Calculated properties

- BiGa2SbO8 (Cmmm): r²SCAN modulus of rigidity (G) 96.1 GPa, elastic modulus 248 GPa, Poisson's ratio 0.29, ρ 7.37 g/cc, K 191 GPa, universal anisotropic index 1.5
- In₃Au₄Y (No. 166): r²SCAN modulus of rigidity (G) 10.1 GPa, elastic modulus 29.0 GPa, Poisson's ratio 0.44, ρ 12 g/cc, K 65.9 GPa, universal anisotropic index 16
- CaZnS₂O₈ (No. 12): r²SCAN modulus of rigidity (G) 36.8 GPa, elastic modulus 92.8 GPa, Poisson's ratio 0.26, ρ 3.34 g/cc, K 60.8 GPa, universal anisotropic index 0.69
- Pd₅Ni₂La₄ (No. 10): r²SCAN modulus of rigidity (G) 24.2 GPa, elastic modulus 66.4 GPa, Poisson's ratio 0.37, ρ 8.46 g/cc, K 85.7 GPa, universal anisotropic index 0.21
- Zr₂Sc₃N₄ (No. 12): r²SCAN modulus of rigidity (G) 126 GPa, elastic modulus 307 GPa, Poisson's ratio 0.22, ρ 5.27 g/cc, K 183 GPa, universal anisotropic index 0.12
- Zn₉Ni₃Sr (No. 12): r²SCAN modulus of rigidity (G) 35.1 GPa, elastic modulus 94.1 GPa, Poisson's ratio 0.34, ρ 7.44 g/cc, K 96.8 GPa, universal anisotropic index 1.6
- PdGdSb₂ (No. 129): r²SCAN modulus of rigidity (G) 30.9 GPa, elastic modulus 81.0 GPa, Poisson's ratio 0.31, ρ 8.82 g/cc, K 71.9 GPa, universal anisotropic index 0.08
- RhCo₃Sc₂ (No. 194): r²SCAN modulus of rigidity (G) 52.5 GPa, elastic modulus 141 GPa, Poisson's ratio 0.34, ρ 7.13 g/cc, K 147 GPa, universal anisotropic index 0.27
- dioptase (CuSiO₃·H₂O): r²SCAN modulus of rigidity (G) 43.7 GPa, elastic modulus 114 GPa, Poisson's ratio 0.31, ρ 3.30 g/cc, K 99.6 GPa, universal anisotropic index 0.45; vs experimental value: density = 3.3 g/cm³ (dioptase, specific gravity)
- PdP₂ (No. 205): r²SCAN modulus of rigidity (G) 98.9 GPa, elastic modulus 244 GPa, Poisson's ratio 0.23, ρ 5.91 g/cc, K 152 GPa, universal anisotropic index 0.44; vs experimental value: PdP2 (NiP2 type, C2/c): density = 5.631 g/cm³ (calculated from the unit cell)
- ZnCuF₄ (No. 15): r²SCAN modulus of rigidity (G) 31.6 GPa, elastic modulus 81.9 GPa, Poisson's ratio 0.30, ρ 4.99 g/cc, K 58.3 GPa, universal anisotropic index 1.4
- Ga₆Co₅ (No. 71): r²SCAN modulus of rigidity (G) 79.1 GPa, elastic modulus 202 GPa, Poisson's ratio 0.28, ρ 8.68 g/cc, K 153 GPa, universal anisotropic index 0.62
- Mg₄YCa₅ (No. 47): r²SCAN modulus of rigidity (G) 15.4 GPa, elastic modulus 38.6 GPa, Poisson's ratio 0.26, ρ 1.97 g/cc, K 26.6 GPa, universal anisotropic index 3.0
- Rb₁₀Se₄S (No. 87): r²SCAN+rVV10 modulus of rigidity (G) 6.7 GPa, elastic modulus 17.7 GPa, Poisson's ratio 0.32, ρ 3.21 g/cc, K 16.8 GPa, universal anisotropic index 0.08
- Cr₄AlCuTe₈ (No. 216): r²SCAN+rVV10 modulus of rigidity (G) 29.3 GPa, elastic modulus 75.9 GPa, Poisson's ratio 0.30, ρ 6.06 g/cc, K 61.8 GPa, universal anisotropic index 0.12
- VTi₅C₆ (No. 12): r²SCAN modulus of rigidity (G) 203 GPa, elastic modulus 488 GPa, Poisson's ratio 0.20, ρ 5.07 g/cc, K 273 GPa, universal anisotropic index 0.00